First-principles data

[HSE06] monoclinic arsenic(III) selenide, bromine at the selenium position (Br_Se), site 4e (2 × As, mean bond length 2.43 Å): Br–As nearest-neighbour bond length for charge +1 = 2.41 Å, Br displacement from the ideal lattice site, charge state +1 = 0.12 Å, Br–As nearest-neighbour bond length for charge 0 = 2.43 Å, Br displacement from the ideal lattice site, charge state 0 = 0.45 Å, Br–As nearest-neighbour bond length for charge -1 = 2.87 Å, Br displacement from the ideal lattice site, charge state -1 = 1.07 Å